DFT results

According to transition-state theory on RPBE//r2SCAN+rVV10, the etch step (*Si)2(*SiCl)SiCl + HCl(g) → (*Si)2SiCl2 + *SiHCl (HCl breaking the Si-Si dimer bond; biaxially strained by -2%) on (2×1) Si(100) with one chlorine atom chemisorbed on each atom of the surface dimers (in-plane cell area of 1.14 nm²) (remark: r2SCAN+rVV10 missed its lab check on barriers) has a common logarithm of the rate in s⁻¹ per empty site for crossing the barrier from the gas at 1 Torr and 25 °C of -39.1, a common logarithm of the rate in s⁻¹ per empty site for crossing the barrier from the gas at 1 Torr and 250 °C of -21.3 and a common logarithm of the rate in s⁻¹ per empty site for crossing the barrier from the gas at 1 Torr and 600 °C of -11.7. According to transition-state theory on ωB97M-V//r2SCAN+rVV10, the reaction O-GaEt2* + NH3 → O-GaEt(NH2)* + C2H6 (co-reactant's ligand exchange; following O-H* + GaEt3 → O-GaEt2* + C2H6; the grafted Ga is bonded to one O and one OH of the surface) on α-cristobalite SiO2(101) with 4.9 Q3 silanols (single Si-OH) per nm² (surface supercell of 1.63 nm²) (remark: r2SCAN+rVV10 missed its lab check on barriers) has a lg(r/s⁻¹) per free surface site, gas → TS, 1 Torr, 200 °C of -2.6, a lg(r/s⁻¹) per free surface site, gas → TS, 1 Torr, 300 °C of -1.9, a lg(r/s⁻¹) per free surface site, gas → TS, 1 Torr, 400 °C of -1.3, a log10(k/s⁻¹) from the adsorbed state at 100 °C of -5.1, a log10(k/s⁻¹) from the adsorbed state at 200 °C of -1.5 and a log10(k/s⁻¹) from the adsorbed state at 300 °C of 0.8. At the transition-state theory on HSE06-D3(BJ)//r2SCAN+rVV10 level, the reaction GeCl4(g) → GeCl3* + Cl* (dissociative adsorption; GeCl3 goes to the Ge atom and Cl to the Si atom) at the two atoms of one dimer (bare Si and bare Ge) on otherwise H-covered Si(001)-2×1 (2.36 nm² cell) (remark: r2SCAN+rVV10 missed its lab check on barriers) shows a lg(r/s⁻¹) per free surface site, gas → TS, 1 Torr, 400 °C of 4.5, a lg(r/s⁻¹) per free surface site, gas → TS, 1 Torr, 600 °C of 3.9, a lg(r/s⁻¹) per free surface site, gas → TS, 1 Torr, 800 °C of 3.6, a lg(r/s⁻¹) per free surface site, gas → TS, 1 Torr, 1000 °C of 3.4, a log10(k/s⁻¹) from the adsorbed state at 400 °C of 11.4 and a log10(k/s⁻¹) from the adsorbed state at 600 °C of 11.6. At the transition-state theory on HSE06-D3(BJ)//r2SCAN+rVV10 level, the etch step (*Ge)3GeF + H2O(g) → (*Ge)2GeF(OH) + *GeH (H2O breaking the Ge-Ge back bond) on H-Ge(111) surface with each top Ge atom singly terminated (in-plane cell area of 1.25 nm²) (remark: r2SCAN+rVV10 missed its lab check on barriers) shows a common logarithm of the rate in s⁻¹ per empty site for crossing the barrier from the gas at 1 Torr and 25 °C of -26.7, a common logarithm of the rate in s⁻¹ per empty site for crossing the barrier from the gas at 1 Torr and 250 °C of -14.3, a common logarithm of the rate in s⁻¹ per empty site for crossing the barrier from the gas at 1 Torr and 600 °C of -7.5, a log10(k/s⁻¹) for barrier crossing from the adsorbed state at 25 °C of -22.0, a log10(k/s⁻¹) for barrier crossing from the adsorbed state at 250 °C of -7.9 and a log10(k/s⁻¹) for barrier crossing from the adsorbed state at 600 °C of -0.5. According to transition-state theory on HSE06-D3(BJ)//r2SCAN+rVV10 with a ωB97M-V cluster correction, the etch step (*N)2SiF2 + HCOOH(g) → (*N)SiF2(OCHO) + *NH (HCOOH breaking the Si-N back bond; once the site has reacted with 1 HF; the site also has a dative bond to *NH2) on (0001) surface of β-Si3N4 terminated by NH2 (6.0 nm⁻²) and NH (6.0 nm⁻²) (in-plane cell area of 1.50 nm²) (remark: r2SCAN+rVV10 missed its lab check on barriers) has a common logarithm of the rate in s⁻¹ per empty site for crossing the barrier from the gas at 1 Torr and 250 °C of -25.4, a common logarithm of the rate in s⁻¹ per empty site for crossing the barrier from the gas at 1 Torr and 600 °C of -15.4, a log10(k/s⁻¹) for barrier crossing from the adsorbed state at 25 °C of -44.4, a log10(k/s⁻¹) for barrier crossing from the adsorbed state at 250 °C of -20.6 and a log10(k/s⁻¹) for barrier crossing from the adsorbed state at 600 °C of -7.9. At the transition-state theory on rev-vdW-DF2//r2SCAN+rVV10 level, the reaction SiH4(g) → SiH3* + H* (dissociative adsorption; SiH3 goes to the N atom and H to the Al atom) at two bonded surface atoms (bare Al and bare N) on bare AlN(11-20) (surface supercell of 1.07 nm²) (remark: r2SCAN+rVV10 missed its lab check on barriers) shows a lg(r/s⁻¹) per free surface site, gas → TS, 1 Torr, 1100 °C of 4.1, a lg(r/s⁻¹) per free surface site, gas → TS, 1 Torr, 1350 °C of 3.9, a lg(r/s⁻¹) per free surface site, gas → TS, 1 Torr, 1600 °C of 3.7, a log10(k/s⁻¹) from the adsorbed state at 1100 °C of 12.5, a log10(k/s⁻¹) from the adsorbed state at 1350 °C of 12.5 and a log10(k/s⁻¹) from the adsorbed state at 1600 °C of 12.5. According to transition-state theory on RPBE//r2SCAN+rVV10, the etch step COF2(g) → COF (on 1 O) + F (on 1 Ti) (COF2 breaking its C-F bond) on bare rutile TiO2(110) (1.15 nm² cell) (remark: not checked against measurements; sensitive to the slab's thickness) has a log10 of the pseudo-first-order rate constant in s⁻¹ per free site, from the gas at 1 Torr and 25 °C of -15.7, a log10 of the pseudo-first-order rate constant in s⁻¹ per free site, from the gas at 1 Torr and 250 °C of -8.6 and a log10 of the pseudo-first-order rate constant in s⁻¹ per free site, from the gas at 1 Torr and 600 °C of -4.6.